Within HISS, a (11-20)-oriented surface of In3Te2 in R-3m, rhombohedral (slab thickness = 6.5 Å) (remark: doubtful) is found to have a work function of 4.34 eV.

Within GGA-PBEsol, a neutral Si vacancy (site 1 of 4) in Sn7Ge3Si4 in P1 (42-atom cell) (remark: doubtful: a label or description may not fit the structure that was computed) is found to have a mean outward shift of the defect site's first shell of neighbours of -0.456 Å.

Within r²SCAN, a neutral nitrogen-site vacancy (VN) (next to 6 Y) in GaSc2Y2N5 in R-3m, rhombohedral (30-site supercell) is found to have a mean outward shift of the defect site's first shell of neighbours of 0.058 Å and a largest shift of a host atom of 0.060 Å.

Within MACE-MPA-0 (machine-learned potential), Mg2SnGeN4 in Pc is found to have a formation energy of -0.52 eV per atom.